Computed values

According to LDA, the (100) surface of LaPPd2Sb (space group P4/nmm) (film 4.5 angstroms in thickness) (remark: doubtful: it includes the strain energy of another functional's geometry) has a surface energy of 1.1 J/m2.
According to PET-MAD-S 1.6 (machine-learned potential), AgAu2Mg4Rh (space group R-3m) has a shear modulus (Hill average) of 29.10 GPa, a Young's modulus (Hill average) of 78.61 GPa, an elastic constant C11 of 155.2 GPa, an elastic constant C12 of 64.93 GPa, an elastic constant C13 of 45.38 GPa and an elastic constant C33 of 168.0 GPa.
According to PET-OMat-S+D3(BJ) (machine-learned potential), a Cl substitutional on Te (next to 2 Sb and 1 Sc) in SbScSe2Te (space group P1) (1/6 substitution) has a substitution energy of -0.8 eV.
At the LDA level, the (101) surface of anatase TiO2 (space group I41/amd) (14.0 Å film) (remark: doubtful: it includes the strain energy of another functional's geometry) shows a surface energy of 0.8 J/m2. In experiments on TiO2 (anatase, I41/amd), the mean surface energy is 0.74 J/m² (anhydrous surface).
At the WC level, the (110) surface of Heusler Ni2SnTi (film 4.3 angstroms in thickness) shows a work function of 4.2 eV.
At the TASK level, a freestanding sheet of Cl6Cu2Sn (space group R3) (4 layers thick) (remark: doubtful) shows an ionization energy of 5.5 eV.
According to PET-OMat-S (machine-learned potential), a neutral Ag interstitial in Ag4GaSn (space group C2/m) (24-site supercell, all Δμ = 0 relative to the elemental phases) has a formation energy of 0.7 eV.
At the HSE06+D3(BJ) level, ordered HfS0.25Se1.75 (space group Pm) shows a computed widest gap near the Fermi level of 1.143 eV and a computed gap between filled and empty levels of 1.143 eV.
At the mBEEF level, LaZrAs (space group P4/nmm) shows a density of states within about 0.2 eV of the Fermi level of 0.820 states/eV per atom.
At the r²SCAN+SOC level, neutral antisite Si on the Mo sublattice (site 1 of 2) in Mo3Nb2Si10 (space group Fmmm) (45-site supercell, all Δμ = 0 relative to the elemental phases) (remark: doubtful: it includes the strain energy of another functional's geometry) shows a formation energy of 4.3 eV.
At the PBEsol level, GeSSnTe (space group Pm) shows a lattice constant a of 4.531 Å, a lattice constant b of 4.067 Å and a lattice constant c of 5.836 Å.
According to r2SCAN, Ba4Cu3O6Se (space group Im-3m) has a density of states within about 0.4 eV of the Fermi level of 0.158 states/eV per atom.
According to HISS, the (110) surface of NbPdGa (space group I4mm) (10.2 Å film) has a work function of 4.3 eV.
According to PBEsol+DMFT, neutral C in an interstitial position in AgMnZn (space group P4/nmm) (24-atom supercell) has a largest lasting moment of a d shell in the paramagnet of 2.883 μB and a largest instantaneous moment of a d shell of 3.226 μB.
At the PBEsol level, the (001) surface of wolframite-type GaNbO4 (film 12.4 angstroms in thickness) shows an ionization energy of 6.9 eV.
At the HSE06 level, Sc4PdGa3 (space group P4/mmm) shows a computed band gap of 0.0 eV.